| Crystal | Symmetry | Case | Method | Remark | Result |
|---|---|---|---|---|---|
| 4H-SiC | - | vacancy–P defect pair (V<sub>Si</sub>–P<sub>Si</sub>), one Si(h) and one Si(k) site, total magnetic moment 3 μB in charge state 0 and 2 μB in charge state -1, metastable configuration for charge 0 | r2SCAN | this method missed its lab check | trap level E<sub>t</sub> − E<sub>v</sub> (0/1-) 1.32 eV; trap depth E<sub>c</sub> − E<sub>t</sub> (0/1-) 1.29 eV |
| clean β-Mo<sub>2</sub>N(001) | - | etch step CCl4(g) → CCl3 (on 2 Mo) + Cl (on 2 Mo), where the CCl3 is held only through its Cl, with no bond from its C to the surface (CCl4 breaking its C-Cl bond), cell area 1.44 nm² | rev-vdW-DF2//r2SCAN+rVV10 | not checked against measurements; a far lower form of the product probably exists; its electronic state is in doubt; r2SCAN+rVV10's magnetism here may be an artefact; the surface is metastable, as it has a lower form | reaction energy referenced to the separated reactants -2.78 eV |
| amorphous gallium zinc oxide with an atomic Ga:Zn ratio of 5:1 | - | Zn atom (neighbours O at 1.98, 1.99, 1.99 and 2.03 Å; nearest metal Ga at 3.06 Å), pristine, quenched model 3 | HSE06 ΔSCF on r2SCAN geometries | not checked against measurements; a learned potential made the glass | Zn 2p chemical shift in binding energy, referenced to the average of all Zn sites in the defect-free film -0.03 eV |
| amorphous indium zinc oxide with an atomic In:Zn ratio of 1:2 | - | Zn atom (bonded to 4 O; 3.83 Å from the defect) at an O vacancy holding two H (charge 0; as two H on metals; the missing O was bonded to 2 In and 2 Zn; nearest metals In at 2.1 Å, Zn at 2.2 Å, Zn at 2.4 Å, In at 2.8 Å and Zn at 3.0 Å) | r2SCAN | not checked against measurements; a learned potential made the glass; includes a lasting rearrangement of the glass; with the core hole its sign may differ | ΔE<sub>B</sub>(Zn 1s, initial state) with respect to the pristine-film Zn average 0.04 eV; ΔE<sub>B</sub>(Zn 1s, initial state) with respect to the same site in the defect-free cell 0.03 eV |
| bixbyite In2O3 | Ia-3 | Mo on In's site next to a vacancy of In, on the In site with 6 O neighbours at a mean 2.19 Å and the In site with 6 O neighbours at a mean 2.19 Å, net spin 0 μB at charge +2 and 1 μB at charge +1, in a metastable form at charge +1 | HISS | one charge is never the lowest (negative U); the host also self-traps holes; such barriers missed their lab check, and real ones can be far lower | hole capture barrier E<sub>b</sub> (classical, CCD, initial charge state q = +1) 0.38 eV; non-radiative hole-capture barrier by Marcus theory, starting from charge state +1 0.20 eV |
| hydroxylated (101) face of α-cristobalite SiO<sub>2</sub> with 4.9 OH nm⁻² present as single silanols | - | band of the Si-O stretch of O bonded to Al and Si (mixed with the Al-O stretch of O bonded to Al and Si; one mode per cell) at the reacting site before the step Al-O-H* + Hf(NMe2)4 → Al-O-Hf(NMe2)3* + HNMe2 (earlier: AlMe3 monomer binds at O-H and loses Me as CH4, then H2O replaces the grafted group's Me with OH, releasing CH4 (twice)), simulation cell of 1.6 nm² | PBEsol | not checked against measurements | surface-normal component of the infrared intensity per cell 70 km/mol |
| second intermediate in the aqueous cleavage of the Si-F bond of Si(SiH3)3-F (a cluster model of silicon after a halogen's etch) by water | - | 4 further explicit waters, in pure water, associative path; at this point: adduct | ωB97M-V/SMD//B3LYP-D4 | - | Si–F(leaving group) Wiberg bond index 0.27; IAO charge on the central Si atom 0.56 e; intrinsic atomic orbital (IAO) charge of the departing fluorine -0.67 e; Si-O Wiberg bond order (new bond) 0.53 |
| (Al, V) co-doped monoclinic Hf<sub>0.5</sub>Zr<sub>0.5</sub>O<sub>2</sub> (P21/c) with 9.38% Al and 9.38% V on the cation sites | - | fully relaxed Hf<sub>13</sub>Zr<sub>13</sub>Al<sub>3</sub>V<sub>3</sub>O<sub>64</sub> supercell, one special quasi-random structure | HSE06 | - | average clamped static dielectric constant 20.1; smallest eigenvalue of the static ε<sub>r</sub> tensor at zero strain change 15.9; ε<sub>2</sub>^S (static, ε<sub>1</sub>^S ≤ ε<sub>2</sub>^S ≤ ε<sub>3</sub>^S, principal values) 21.2; largest principal static dielectric constant at fixed strain 23.3 |
| lanthanum-doped tetragonal HfO<sub>2</sub> (space group P42/nmc) with La on 6.25% of its cation sites and compensating vacancies on 1.56% of its O sites | - | lattice-matched to the polar phase's (111) plane under -2% biaxial strain, own minimum-energy orientation, cation disorder from a single Hf<sub>30</sub>La<sub>2</sub>O<sub>63</sub> SQS | HSE06 on r2SCAN+rVV10 geometries | not checked against measurements; the tetragonal cell is distorted, and is tetragonal only on average | highest occupied state relative to that of the polar Pca2_1 film (anion alignment) 0.01 eV; conduction band minimum relative to that of the polar Pca21 film (aligned at the anions) 0.75 eV |
| a free-standing (110) film of 6 cation layers cut from tetragonal (P42/nmc) HfO2 | - | indexed on a 3.6 × 3.6 × 5.2 Å cell, with 1 × (O replaced by NH) on each face per 26 Å² cell | r2SCAN+rVV10 | not checked against measurements; the film left that phase as it relaxed, and what it became depends on the search | surface excess stress per side of the slab, parallel to the 5.04 Å cell axis (negative if compressive) -0.30 N/m; excess stress per surface transverse to the 5.04 Å cell edge (positive values tensile) 2.40 N/m |
| one Hf atom on suspended single-layer 1H-MoTe<sub>2</sub> with two vertically aligned Te vacancies, one per face | - | - | RPBE on r2SCAN+rVV10 geometries | not checked against measurements; the saddle is unconfirmed; leaving the opening costs more; at its deepest site the atom has taken the place of one Mo, which it pushed off | permeation barrier across the sheet, referenced to the lowest-energy site 0.78 eV |
| bulkward diffusion of O at tetragonal-phase MoSi<sub>2</sub>(110) (Mo/Si termination) | - | weakest-bound atom of a 5.6 atoms/nm² O adlayer (3 per supercell), from its preferred adsorption site to its preferred subsurface site in the top 2.15 Å, others still adsorbed | r2SCAN+rVV10 + harmonic transition-state theory on rescaled rev-vdW-DF2 geometries and vibrations | not checked against measurements; the saddle leads to a state with another adatom moved | log₁₀(k/s⁻¹) at 200 °C -9.4; log₁₀(k/s⁻¹) at 300 °C -5.5; log₁₀(k/s⁻¹) at 400 °C -2.7 |
| Bi-doped GaN (P63mc, 6.25% of N sites substituted, 2.7×10²¹ cm⁻³) | - | periodically doped with neutral impurities, r2SCAN cell parameters from before doping, excluding SOC | r2SCAN | not checked against measurements; the doped cell is a semimetal | shift of the lowest VBM sublevel (doped − undoped) -0.687 eV; Bloch spectral weight of the lowest level of the split VBM 8 %; valence band edge shift due to doping (second split component from the bottom) -0.200 eV; spectral weight carried by the second-lowest component of the split valence band maximum 64 %; doping shift of the third-lowest level of the split valence-band edge 2.495 eV; spectral weight of the third-lowest level of the split top of the valence band 15 % |
| NbAl<sub>3</sub> intermetallic | I4/mmm, no. 139 | interstitial Cl atom (Cl<sub>i</sub>), lowest-energy site, Cl coordinated by 5 Al and 1 Nb | r2SCAN | - | QTAIM atomic charge q(Cl) -1.46 e; Bader atomic volume of chlorine 17.9 Å^3 |
| In-Ga-Zn oxide (amorphous, 2:3:1 metal atomic ratio) | - | O atom (bonded to 1 In and 2 Ga; 3.29 Å from the defect) at an O vacancy (charge +2; the missing O was bonded to 2 In and 2 Ga; nearest metals Ga at 2.4 Å, In at 2.5 Å, Ga at 2.6 Å, In at 2.9 Å and In at 3.6 Å) | r2SCAN | not checked against measurements; a learned potential made the glass; without the cell's charged background, about 0.2 eV higher per unit of positive charge; with the core hole its sign may differ | ΔE<sub>B</sub>(O 1s, initial state) with respect to the pristine-film O average 0.52 eV; ΔE<sub>B</sub>(O 1s, initial state) with respect to the same site in the defect-free cell 0.63 eV |
| indium phosphide (InP) | - | H–N defect pair (H<sub>i</sub>–N<sub>P</sub>), charge 0, spin 1/2, about C3v symmetry, nucleus: In with 1 H at 2.32 Å and 3 P at 2.55 Å, with the most spin | PBEsol on HSE06 geometries | the isotropic part lacks core polarization | ¹¹⁵In isotropic hyperfine constant 1604 MHz; b(¹¹⁵In) (A∥ = a + 2b) 109 MHz |